Calculated properties

Formula  System  Theory  Remark  Result
thermal ALD of RuAl on Al/Ru-terminated RuAl(110) from Ru(chd)(CO)3, then Al(C2H5)3  doses: 10 Pa for 2 s then 100 Pa for 10 s, with 5 s purges, chd: 1,3-cyclohexadiene  a mean-field microkinetic model on optB88-vdW//rev-vdW-DF2 (worse than guessing on published processes)  this model missed its lab check; growth from the precursor alone may be false; the model has no sink for the precursor's carbon, so any that stays limits growth; no growth of RuAl, with solid Al2O3 favoured; that may be false, as this functional puts deposition too far uphill  net Al growth per cycle at 100 °C 0.030 atoms/nm²; net Ru growth per cycle at 100 °C 0.00 atoms/nm²
ABC-type thermal CoAl ALD on Al/Co-terminated CoAl(110) (A: Co(acac)3, B: Al(CH3)3, C: H2)  doses: 10 Pa for 2 s then 100 Pa for 10 s then 100 Pa for 10 s, with 5 s purges, acac: acetylacetonate  a mean-field microkinetic model on optB88-vdW//rev-vdW-DF2 (worse than guessing on published processes)  this model missed its lab check; the model has no sink for the precursor's carbon, so any that stays limits growth; no growth of CoAl; that may be false, as this functional puts deposition too far uphill; not yet steady  net Al growth per cycle at 200 °C 0.12 atoms/nm²